Computed values

* Ta at the Σ3 (111)[11̄0] symmetric tilt grain boundary in bcc Mo, solute in place of Mo, solute density per area 2.91 nm⁻²: DFT-r2SCAN (remark: the solute's site lies off the boundary plane) nearest-neighbor Ta-Mo distance (shortest) 2.69 Å, net atomic charge of the Ta solute from Bader analysis 0.66 e, expansion normal to the boundary relative to the clean boundary 0.04 Å